First-principles data

According to HSE12s, NbV7B8 (C2) has a calculated band gap of 0.0 eV.
According to r2SCAN, the (100) surface of Cs2NiBr5 (I4mm) (7.5 Å film) has a largest spin moment on one atom of 0.897 μB.
At the PBEsol level, Au substituting for Ru in ScRuAl5 (P4/mmm) (1 in 4) (remark: doubtful) shows a substitution energy of 0.6 eV.
According to HSE06, the (11-20) surface plane of LiLuSTe (P3m1, no. 156) (12.2 Å thick film) has a calculated band gap of 2.8 eV.
According to HSE06+D3(BJ), the point defect Va_Te× in V3Te2 (I4/mmm, no. 139) (Te-rich case, periodic cell with 25 atoms) (remark: doubtful: it includes the strain energy of another functional's geometry) has a formation energy of 2.0 eV.
At the HISS level, the (11-20) surface plane of In4N3As (P3m1, no. 156) (5.5 Å thick film) shows an ionization potential of 5.5 eV.
According to HSE03+SOC, the (101) surface plane of BaZnSe2 (P4_2/m, no. 84) (8.5 Å thick film) has a calculated smallest direct gap of 2.888 eV.
According to HSEsol, Ru2AgCu3 (Pm, no. 6) has a calculated band gap of 0.0 eV.